Computed values

| formula | symmetry | functional | remark | result | measured |
|---|---|---|---|---|---|
| Fe3Ni2Co | P3m1, No. 156 | EAM (force field) | - | G_H 49.50 GPa; VRH Young's modulus 133.8 GPa | - |
| In2PSb | P-4m2, No. 115 | SevenNet-l3i5 (machine-learned potential) | - | G_H 20.24 GPa; VRH Young's modulus 52.70 GPa; second-order elastic constant C11 72.17 GPa; second-order elastic constant C12 24.29 GPa; second-order elastic constant C13 34.39 GPa; second-order elastic constant C33 69.13 GPa | - |
| InBiLa2O6 | P-6m2, No. 187 | MACE-MPA-0 (machine-learned potential) | - | G_H 40.08 GPa; VRH Young's modulus 107.3 GPa; second-order elastic constant C11 170.5 GPa; second-order elastic constant C12 102.1 GPa; second-order elastic constant C13 79.59 GPa; second-order elastic constant C33 146.0 GPa | - |
| NbTaNa2O6 | R3, No. 146 | PBEsol | - | G_H 66.21 GPa; VRH Young's modulus 169.4 GPa; second-order elastic constant C11 236.3 GPa; second-order elastic constant C12 74.12 GPa; second-order elastic constant C13 77.33 GPa | - |
| W2ZnCdO8 | P2, No. 3 | PET-MAD-S 1.6 (machine-learned potential) | - | G_H 34.98 GPa; VRH Young's modulus 96.50 GPa; ν (Hill average) 0.380; longitudinal wave speed c_L in a polycrystal 4.765 km s⁻¹; transverse sound velocity v_t of the polycrystalline aggregate 2.100 km s⁻¹; Debye temperature derived from elastic moduli 310.4 K | - |
| wurtzite InP | P63mc, No. 186 | PBE | - | G_H 31.07 GPa; VRH Young's modulus 79.41 GPa; second-order elastic constant C11 104.6 GPa; second-order elastic constant C12 42.35 GPa; second-order elastic constant C13 30.56 GPa | InP (F-43m): shear modulus 34 GPa, Young's modulus 89 GPa |
| AlTa3C | Pm-3m, No. 221 | SevenNet-l3i5 (machine-learned potential) | - | G_H 73.87 GPa; VRH Young's modulus 201.5 GPa; second-order elastic constant C11 453.1 GPa; second-order elastic constant C12 143.2 GPa; second-order elastic constant C44 42.71 GPa; ν (Hill average) 0.364 | - |
| MoW2O9 | Cmmm, No. 65 | PET-MAD-S 1.6 (machine-learned potential) | - | G_H 111.0 GPa; VRH Young's modulus 272.7 GPa; ν (Hill average) 0.228; longitudinal wave speed c_L in a polycrystal 7.474 km s⁻¹; transverse sound velocity v_t of the polycrystalline aggregate 4.435 km s⁻¹; Debye temperature derived from elastic moduli 594.2 K | - |
| Zn5HgSe3Te3 | P3m1, No. 156 | PBEsol | doubtful | G_H 19.38 GPa; VRH Young's modulus 51.84 GPa; second-order elastic constant C11 75.99 GPa; second-order elastic constant C12 44.82 GPa; second-order elastic constant C13 33.07 GPa; second-order elastic constant C33 106.1 GPa | - |
| Sn2HfBa3O9 | Cmmm, No. 65 | SevenNet-l3i5 (machine-learned potential) | - | G_H 92.71 GPa; VRH Young's modulus 229.6 GPa; ν (Hill average) 0.238; longitudinal wave speed c_L in a polycrystal 6.076 km s⁻¹; transverse sound velocity v_t of the polycrystalline aggregate 3.563 km s⁻¹; Debye temperature derived from elastic moduli 479.7 K | - |
| Zn4SSeTe2 | R3m, No. 160 | PET-OMAD-S (machine-learned potential) | - | G_H 26.65 GPa; VRH Young's modulus 68.98 GPa; second-order elastic constant C11 95.32 GPa; second-order elastic constant C12 36.68 GPa; second-order elastic constant C13 32.28 GPa; second-order elastic constant C33 110.6 GPa | - |
| Zr3GeO8 | Cmmm | MACE-MPA-0+D3(BJ) (machine-learned potential) | - | G_H 84.92 GPa; VRH Young's modulus 221.7 GPa; ν (Hill average) 0.305; longitudinal wave speed c_L in a polycrystal 7.505 km s⁻¹; transverse sound velocity v_t of the polycrystalline aggregate 3.974 km s⁻¹; Debye temperature derived from elastic moduli 574.4 K | - |